Calculated properties

orthorhombic Zn4S3Se in Amm2 was studied in DFT-PBE, where its lattice constant a equals 3.901 angstrom, its cell parameter along the b axis equals 7.806 angstrom and its lattice constant c equals 11.03 angstrom.